Calculated properties

hexagonal BaRh$_{3}$Ga$_{2}$ (space group P6/mmm, no. 191) by r2SCAN meta-GGA → density 8.85 g/cm³, energy above competing phases -46 meV/atom, cohesive energy 4.67 eV/atom, states at Fermi level 0.39 per eV per atom
samarium copper silicide SmCu2Si2 (space group I4/mmm) by r2SCAN meta-GGA → density 6.92 g/cm³, energy above competing phases -88 meV/atom, states at Fermi level 0.24 per eV per atom
monoclinic Cu$_{2}$HgSiSeS$_{3}$ (space group Cm, no. 8) by r2SCAN+rVV10 → density 5.59 g/cm³, energy above competing phases 30 meV/atom, cohesive energy 3.68 eV/atom
monoclinic AgZnGaSe$_{3}$ (space group Cm, no. 8) by r2SCAN+rVV10 → density 5.58 g/cm³, energy above competing phases 21 meV/atom, cohesive energy 3.26 eV/atom
monoclinic Ni$_{2}$InGe (space group P2$_{1}$/c, no. 14) by r2SCAN meta-GGA → density 8.55 g/cm³, cohesive energy 4.11 eV/atom, states at Fermi level 0.324 per eV per atom
Gd3NbO7 (space group Cmcm) by r2SCAN meta-GGA → density 7.48 g/cm³, energy above competing phases -6 meV/atom, cohesive energy 7.03 eV/atom
Y-Mn-Fe compound YMn8Fe4 (space group Cm) by r2SCAN meta-GGA → density 6.72 g/cm³, energy above competing phases 66 meV/atom, cohesive energy 3.71 eV/atom, states at Fermi level 0.72 per eV per atom
cubic Sr$_{8}$Al$_{7}$ (space group P2$_{1}$3, no. 198) by r2SCAN meta-GGA → density 2.85 g/cm³, energy above competing phases -10 meV/atom, cohesive energy 2.88 eV/atom, states at Fermi level 0.18 per eV per atom
orthorhombic Pd$_{2}$Se$_{3}$ (space group Pmmn, no. 59) by optB86b-vdW → density 6.31 g/cm³, energy above competing phases 56 meV/atom, states at Fermi level 0.11 per eV per atom
Ag16Hg8CrSn7Se32 (space group Cm) by r2SCAN+rVV10 → density 6.40 g/cm³, energy above competing phases 34 meV/atom, cohesive energy 2.93 eV/atom, states at Fermi level 0.00 per eV per atom
hexagonal LaNiZn (space group P$\bar{6}$2m, no. 189) by r2SCAN meta-GGA → density 7.38 g/cm³, energy above competing phases 7 meV/atom, cohesive energy 3.69 eV/atom, states at Fermi level 0.70 per eV per atom
rhombohedral BaCu$_{4}$P$_{2}$ (space group R$\bar{3}$m, no. 166) by r2SCAN meta-GGA → density 6.48 g/cm³, energy above competing phases 46 meV/atom, cohesive energy 3.93 eV/atom, states at Fermi level 0.25 per eV per atom